DFT results

## InGaZnO4 with an amorphous structure, Ga atom (bonded to 4 O; 3.44 Å from the defect) at interstitial H (charge -1; as a hydroxyl; nearest metals Zn at 2.5 Å, Zn at 2.6 Å, In at 2.6 Å, In at 2.8 Å and Ga at 2.9 Å)
HSE06 on r2SCAN geometries results
remark: such values missed their lab check; a learned potential made the glass; metals trap two of the electrons, and in HSE06 such forms are almost never as stable as charge +1; includes a lasting rearrangement of the glass
quadrupole coupling C_Q of ⁷¹Ga: -14.5 MHz